First-principles data

Crystal; Symmetry; System; Functional; Remark; Result
monoclinic indium gallium zinc oxide InGaZnO4; P2/m; oxygen–gallium divacancy, cation-ordered cell, O site with 2 Ga + 2 Zn neighbours and average bond length 1.99 Å, M = 2 μB at charge +1, M = 1 μB at charge 0; HISS + one-dimensional multiphonon theory with HSE06 coupling; "one charge is never the lowest (negative U); from an extrapolated curve; near or past the s-wave limit, so it only shows fast capture; such values missed their lab check badly, and real capture can be far faster"; hole capture cross-section σ_p at room temperature via direct multiphonon emission, defect charge q = 0 before capture 2e-14 cm²
elementary step HCHO* → HCO* + H* on Si-terminated MoSi2(10-11) (hexagonal phase); -; -; optB88-vdW//rev-vdW-DF2; not checked against measurements; reaction energy E_rxn, non-interacting separate adsorbates 0.06 eV
hydroxylated monoclinic HfO2(-111), with 2.3 terminal OH and 2.3 bridging OH per nm²; -; "band of the skeletal bend at Si bonded to two C, N and O (the lower in wavenumber of 2 such; 2 modes per cell) at the reacting site after the step O-H* + SiMe2(NMe2)2 → O-SiMe2(NMe2)* + HNMe2, 1.3 nm² cell"; r2SCAN+rVV10; "such values missed their lab check in r2SCAN+rVV10; the product may have lower forms; less sure, as it couples to atoms that were held"; "position of the band's lowest-lying mode in the harmonic approximation 359 cm^-1; harmonic frequency ω of the band's highest-frequency mode 379 cm^-1"
amorphous SiO2 with 4.1 OH per nm²; -; "reaction [C8H11O2Si]* + Ru(tmm)(CO)3 → [C8H11O2Si]Ru(tmm)(CO)2* + CO (Ru(tmm)(CO)3 = tricarbonyl(trimethylenemethane)ruthenium) at a full inhibitor layer of trimethoxy(phenyl)silane (bound by SiPh(OMe)3 + H* → SiC8H11O2* + CH4O; 2.1 per nm²), 1.45 nm² cell"; rev-vdW-DF2//r2SCAN+rVV10; "not checked against measurements; an unconfirmed saddle; one patch of a glass that a learned potential made; the slab has a lower form"; "ΔE‡ relative to the separated reactants 1.25 eV; activation energy E_a referenced to the adsorbed state 1.83 eV"
Si(001) 2×1 surface without co-adsorbates; -; "reaction SiHCl* → SiCl* + H* (decomposition of an adsorbed fragment; the group's H moves to a surface Si atom that is bonded to its site) bridging neighbouring atoms of two dimers in one row (Si and Si), surface supercell of 2.36 nm²"; RPBE//r2SCAN+rVV10; "not checked against measurements; a state with two lone dangling bonds may have a lower, spin-polarized form; its electronic state is in doubt"; E_rxn -0.20 eV
amorphous Si3N4 with 4.3 NH2 and 4.3 NH per nm²; -; "reaction RuCpEt(CO)2 → Ru(C5H5)Et(CO)* + CO (RuCpEt(CO)2 = dicarbonyl(cyclopentadienyl)(ethyl)ruthenium) at a full inhibitor layer of acetic acid (bound by AcOH + NH2* → C2H3O2* + NH3; 4.3 per nm²), less one molecule per cell,, 1.16 nm² cell"; r2SCAN+rVV10; "not checked against measurements; its edge-sharing tetrahedra may be unusually reactive; one patch of a glass that a learned potential made; the slab has a lower form"; E(adsorbed products) − E(separated reactants) 1.07 eV
bare TiN(100); -; "reaction Mo(NtBu)2(NMe2)2 → Mo(NtBu)2(NMe2)* + NMe2* (Mo(NtBu)2(NMe2)2 = bis(tert-butylimido)bis(dimethylamido)molybdenum) at a full inhibitor layer of acetylacetone (enol) (bound by Hacac → C5H7O2* + ½ H2; 3.4 per nm²), 1.78 nm² cell"; optB88-vdW//r2SCAN+rVV10; "not checked against measurements; from a constrained structure, not a true saddle"; "ΔE‡ relative to the separated reactants 3.25 eV; ΔE_TS = E_TS(with inhibitor) − E_TS(without inhibitor), best site on each surface 5.87 eV"
W-site vacancy in a freestanding trigonal-prismatic (2H) WTe2 monolayer; -; -; rev-vdW-DF2; such values missed their lab check; "trap level E_t − E_v (+/0) 0.09 eV; trap depth E_c − E_t (+/0) 1.00 eV; charge-state transition energy E(+1/0) on the absolute vacuum scale -4.80 eV; trap level E_t − E_v (0/-) 0.72 eV; trap depth E_c − E_t (0/-) 0.37 eV; charge-state transition energy E(0/-1) on the absolute vacuum scale -4.17 eV"
HfO⁺ + Cl + 2e⁻ channel in electron ionization of gaseous HfOCl; -; -; r2SCAN-D4//ωB97X-D3(BJ); not checked against measurements; thermodynamic energy threshold E_thr at 0 K 12.37 eV
the aqueous cleavage of the Si-O bond of Si(OH)3-OSi(OH)3 (a cluster model of SiO2) by water; -; 4 further explicit waters, in pure water, associative path; r2SCAN-D4/SMD//B3LYP-D4; "this method missed its lab check; the change with temperature is unreliable"; "log10 k (Eyring, per bond, k in s⁻¹, 80 °C, pure water) 1.5; log10 k (Eyring, per bond, k in s⁻¹, 160 °C, pure water) 1.3"
polar Pca2₁ Hf0.5Zr0.5O2 containing Sm on 12.5% of cation sites together with compensating O-site vacancies on 3.12% of O sites; -; no applied stress, one quasirandom Hf14Zr14Sm4O62 supercell, single-domain homogeneous reversal by way of the T phase (P4_2/nmc); r2SCAN+rVV10; "not checked against measurements; the polar phase is strongly distorted; the tetragonal structure is distorted; the reversed state isn't stable"; energy barrier to the tetragonal phase 10.1 meV per formula unit
adsorbed CN on the Co/Si-terminated (100) surface of CoSi; -; A = 1.17 nm²; optB88-vdW//rev-vdW-DF2; "not checked against measurements; at best metastable in rev-vdW-DF2; a forced packing, past saturation"; ΔE_f per adsorbate at θ = 13.7 nm⁻² (ref. CH4(g), NH3(g), H2(g)) 3.39 eV